First-principles data

IrHg2 in P4/mmm by DFT (PBEsol) -> E_f 0.20 eV atom⁻¹
trigonal Ta₃MoC₂ in P3m1 by PET-MAD-S 1.6 (machine-learned potential) -> E_f -0.57 eV atom⁻¹
hexagonal Ni₃O in P6₃22 by r2SCAN meta-GGA (remark: doubtful) -> E_f -0.12 eV atom⁻¹
trigonal Nb₃WAl₂C₂ in P3m1 by r2SCAN meta-GGA -> E_f -0.48 eV atom⁻¹
hexagonal LaAuSn in P6₃mc by DFT (PBEsol) -> E_f -0.90 eV atom⁻¹
cubic Laves phase LaRh₂ by r2SCAN+SOC -> E_f -0.73 eV atom⁻¹
cubic Sr₄Te₃O in Pm3̄m by rSCAN (remark: doubtful: it includes the strain energy of another functional's geometry) -> E_f -1.88 eV atom⁻¹
rhombohedral TaWMoC₂ in R3m by r2SCAN meta-GGA -> E_f -0.16 eV atom⁻¹